Calculated properties

| Formula | Case | Theory | Remark | Result |
|---|---|---|---|---|
| a free-standing (111) film of 5 cation layers cut from cubic (Fm-3m) HfO2 | at -3% biaxial strain, bare, held to its symmetry | r²SCAN+rVV10 | not checked against measurements; keeps its phase only while its symmetry is held; the k-mesh can miss a band edge | average bulk-based EA of the two surfaces 3.08 eV |
| a free-standing (100) film of 8 cation layers cut from polar orthorhombic (Pca21) Hf0.5Zr0.5O2 | polar axis c, Hf and Zr in alternate planes, with 2 H2O taken up on each face per 26 Å² cell | HSE06 on r²SCAN+rVV10 geometries | not checked against measurements; sensitive to the arrangement of H; the k-mesh can miss a band edge | E_vac − E_CBM(bulk) at the positive polar face 1.14 eV; E_vac − E_CBM(bulk) at the negative polar face 1.58 eV |
| free-standing ZrO2 slab (parent phase: polar orthorhombic Pca21, orientation: (011), cation layers: 8) | P along c, 2 F⁻ adsorbed on the P+ surface and 2 F substituting for O on the P− surface per 38 Å² | HSE06 on r²SCAN+rVV10 geometries | not checked against measurements; it may have no barrier to the lower form; only metastable; the k-mesh can miss a band edge | E_vac − E_CBM(bulk) at the positive polar face 1.45 eV; E_vac − E_CBM(bulk) at the negative polar face 1.09 eV |
| self-supporting (101)-cut sheet of tetragonal anatase (I41/amd) TiO2 made up of 4 layers of cations | 2×1 in-plane cell, uptake of 2 HCl per face per 39 Å² | one-shot HSE06 on r²SCAN+rVV10 orbitals and geometries | not checked against measurements; sensitive to the arrangement of H; one-shot gaps come out too wide in this compound; the k-mesh can miss a band edge | electron affinity averaged over both surfaces 4.87 eV; calculated band-gap energy (counting any surface states) 3.9 eV |